According to transition-state theory on rev-vdW-DF2//r2SCAN+rVV10, the etch step (*CH2)(*O)2SiF + H(g) → (*O)2SiHF + *CH2• (H• breaking the Si-C back bond, from the Si side; CH2 in place of one of the site's O neighbours) on silanol-terminated alpha-cristobalite SiO2 (101) surface, 4.9 OH nm⁻², all single silanols (1.63 nm² cell) (remark: r2SCAN+rVV10 missed its lab check on barriers; semilocal DFT tends to lower or remove radicals' barriers) has a log10 of the rate in s⁻¹ at which a free site reacts over the barrier with the gas at 1 Torr, 25 °C of -8.0, a log10 of the rate in s⁻¹ at which a free site reacts over the barrier with the gas at 1 Torr, 250 °C of -2.6 and a log10 of the rate in s⁻¹ at which a free site reacts over the barrier with the gas at 1 Torr, 600 °C of 0.3. According to transition-state theory on rev-vdW-DF2//r2SCAN+rVV10, the reaction SiH2Cl2(g) → SiH2Cl* + Cl* (dissociative adsorption) at the two atoms of one dimer (bare Si and bare Si) on H-terminated Si(001)-(2×1) apart from the reaction site, with one C atom in the nearest equivalent top-layer site not bonded to the reaction site (2.36 nm² cell) (remark: r2SCAN+rVV10 missed its lab check on barriers) has a decadic logarithm of the rate per available site in 1/s, from the gas phase over the barrier, at 1 Torr and 400 °C of 2.8, a decadic logarithm of the rate per available site in 1/s, from the gas phase over the barrier, at 1 Torr and 600 °C of 2.5, a decadic logarithm of the rate per available site in 1/s, from the gas phase over the barrier, at 1 Torr and 800 °C of 2.4, a decadic logarithm of the rate per available site in 1/s, from the gas phase over the barrier, at 1 Torr and 1000 °C of 2.3, a lg(k/s⁻¹), adsorbed state → TS, at 400 °C of 10.6 and a lg(k/s⁻¹), adsorbed state → TS, at 600 °C of 10.8. At the transition-state theory on RPBE//r2SCAN+rVV10 level, the reaction SiH3(g) + Cl* → SiH3Cl(g) (abstraction by a radical) at a surface Si atom on Cl-Si(111) surface (1.15 nm² cell) (remark: r2SCAN+rVV10 missed its lab check on barriers; a barrierless path may exist) shows a decadic logarithm of the rate of passage over the barrier (s⁻¹ per empty site) starting from gas at 1 Torr and 400 °C of 2.0, a decadic logarithm of the rate of passage over the barrier (s⁻¹ per empty site) starting from gas at 1 Torr and 600 °C of 2.6, a decadic logarithm of the rate of passage over the barrier (s⁻¹ per empty site) starting from gas at 1 Torr and 800 °C of 3.0 and a decadic logarithm of the rate of passage over the barrier (s⁻¹ per empty site) starting from gas at 1 Torr and 1000 °C of 3.3. At the transition-state theory on r2SCAN+rVV10 level, the reaction N-SiH2(NEt2)* + NH3 → N-SiH2(NH2)* + HNEt2 (co-reactant's ligand exchange; following N-H* + SiH2(NEt2)2 → N-SiH2(NEt2)* + HNEt2; the grafted Si is bonded to one NH of the surface) on β-Si3N4(0001) with 6.0 NH2 and 6.0 NH per nm² (1.50 nm² cell) (remark: this method missed its lab check on barriers) shows a decadic logarithm of the rate per available site in 1/s, from the gas phase over the barrier, at 1 Torr and 100 °C of -12.8, a decadic logarithm of the rate per available site in 1/s, from the gas phase over the barrier, at 1 Torr and 200 °C of -9.7, a decadic logarithm of the rate per available site in 1/s, from the gas phase over the barrier, at 1 Torr and 300 °C of -7.7, a decadic logarithm of the rate per available site in 1/s, from the gas phase over the barrier, at 1 Torr and 400 °C of -6.3, a lg(k/s⁻¹), adsorbed state → TS, at 100 °C of -5.7 and a lg(k/s⁻¹), adsorbed state → TS, at 200 °C of -2.0. At the transition-state theory on rev-vdW-DF2//r2SCAN+rVV10 level, the reaction Ge2H6(g) + H* → GeH3* + GeH4(g) (exchange with a surface group; the molecule's Ge atom gives one of its own H atoms to the leaving group, and takes the surface's) at a surface Ge atom on Ge(001)-2x1:H (2.56 nm² cell) (remark: not checked against measurements) shows a decadic logarithm of the rate per available site in 1/s, from the gas phase over the barrier, at 1 Torr and 300 °C of -6.8, a decadic logarithm of the rate per available site in 1/s, from the gas phase over the barrier, at 1 Torr and 400 °C of -5.3, a decadic logarithm of the rate per available site in 1/s, from the gas phase over the barrier, at 1 Torr and 500 °C of -4.1, a lg(k/s⁻¹), adsorbed state → TS, at 300 °C of 1.7, a lg(k/s⁻¹), adsorbed state → TS, at 400 °C of 3.5 and a lg(k/s⁻¹), adsorbed state → TS, at 500 °C of 4.9. According to transition-state theory on HSE06-D3(BJ)//r2SCAN+rVV10 with a ωB97M-V cluster correction, the etch step (*Ge)(*GeH)(*Si)Si(OH) + H2O(g) → (*Ge)(*Si)Si(OH)2 + *GeH2 (H2O breaking the Si-Ge dimer bond) on Si0.5Ge0.5(100)(2×1) with two H per dimer (one on each atom) (at the Si that starts bonded to O at 1.66, Si at 2.36, Ge at 2.40 and Ge at 2.46 Å, whose 2.46 Å bond breaks, 1.22 nm² cell) (remark: r2SCAN+rVV10 missed its lab check on barriers; one random arrangement of the alloy) has a log base 10 of the number of barrier crossings per second per open site from the gas at 25 °C and 1 Torr of -11.2, a log base 10 of the number of barrier crossings per second per open site from the gas at 250 °C and 1 Torr of -5.3, a log base 10 of the number of barrier crossings per second per open site from the gas at 600 °C and 1 Torr of -2.0, a log₁₀[k(25 °C)/s⁻¹] for reaction from the adsorbed complex of -7.7, a log₁₀[k(250 °C)/s⁻¹] for reaction from the adsorbed complex of 0.8 and a log₁₀[k(600 °C)/s⁻¹] for reaction from the adsorbed complex of 5.3. At the transition-state theory on HSE06-D3(BJ)//r2SCAN+rVV10 level, the etch step NF3(g) → F (on 1 Mg) + NF2 (on 3 Mg and 1 O) (NF3 breaking its N-F bond) on bare (100)-oriented MgO substrate (1.41 nm² cell) (remark: not checked against measurements) shows a log base 10 of the number of barrier crossings per second per open site from the gas at 25 °C and 1 Torr of -19.3, a log base 10 of the number of barrier crossings per second per open site from the gas at 250 °C and 1 Torr of -10.0, a log base 10 of the number of barrier crossings per second per open site from the gas at 600 °C and 1 Torr of -4.9, a log₁₀[k(25 °C)/s⁻¹] for reaction from the adsorbed complex of -12.4, a log₁₀[k(250 °C)/s⁻¹] for reaction from the adsorbed complex of -1.5 and a log₁₀[k(600 °C)/s⁻¹] for reaction from the adsorbed complex of 4.3. According to transition-state theory on HSE06-D3(BJ)//r2SCAN+rVV10, the reaction SiH2Cl2(g) → SiHCl2* + H* (dissociative adsorption) at the two atoms of one dimer (bare Si and bare Si) on clean Si0.75Ge0.25(001)-(2×1) (2.41 nm² cell) (remark: r2SCAN+rVV10 missed its lab check on barriers; one random arrangement of the alloy) has a decadic logarithm of the rate per available site in 1/s, from the gas phase over the barrier, at 1 Torr and 400 °C of 3.5, a decadic logarithm of the rate per available site in 1/s, from the gas phase over the barrier, at 1 Torr and 600 °C of 3.0, a decadic logarithm of the rate per available site in 1/s, from the gas phase over the barrier, at 1 Torr and 800 °C of 2.8, a decadic logarithm of the rate per available site in 1/s, from the gas phase over the barrier, at 1 Torr and 1000 °C of 2.6, a lg(k/s⁻¹), adsorbed state → TS, at 400 °C of 9.9 and a lg(k/s⁻¹), adsorbed state → TS, at 600 °C of 10.2.